crystal & symmetry & system & functional & remark & result \\
\hline
rutile GeO$_{2}$ & No. 136 & P replacing Ge (P$_{\mathrm{Ge}}$), charge +1, no free-carrier scattering, 1e20 defects/cm³ & PBEsol (partly with r2SCAN force constants) + T-matrix and Boltzmann transport & the same calculation in r2SCAN missed its lab check on dopants that give free carriers; the defect's scattering is probably a little low & avg. phonon-defect relaxation rate 1/τ$_{def}$ (f = 1.5 THz) 0.20 ns⁻¹; avg. phonon-defect relaxation rate 1/τ$_{def}$ (f = 2 THz) 0.63 ns⁻¹; avg. phonon-defect relaxation rate 1/τ$_{def}$ (f = 3 THz) 3.7 ns⁻¹; avg. phonon-defect relaxation rate 1/τ$_{def}$ (f = 4 THz) 17 ns⁻¹; avg. phonon-defect relaxation rate 1/τ$_{def}$ (f = 6 THz) 55 ns⁻¹; avg. phonon-defect relaxation rate 1/τ$_{def}$ (f = 8 THz) 63 ns⁻¹ \\
bixbyite In$_{2}$O$_{3}$ & - & N replacing O (N$_{\mathrm{O}}$), neutral, 1 unpaired electron, 1e20 defects/cm³ & r2SCAN + T-matrix and Boltzmann transport & this method missed its lab check; leaves out scattering by the defect's spin or reorientation & avg. phonon-defect relaxation rate 1/τ$_{def}$ (f = 0.5 THz) 0.016 ns⁻¹; avg. phonon-defect relaxation rate 1/τ$_{def}$ (f = 1 THz) 0.26 ns⁻¹; avg. phonon-defect relaxation rate 1/τ$_{def}$ (f = 1.5 THz) 1.4 ns⁻¹; avg. phonon-defect relaxation rate 1/τ$_{def}$ (f = 2 THz) 5.3 ns⁻¹; avg. phonon-defect relaxation rate 1/τ$_{def}$ (f = 3 THz) 18 ns⁻¹; avg. phonon-defect relaxation rate 1/τ$_{def}$ (f = 4 THz) 18 ns⁻¹ \\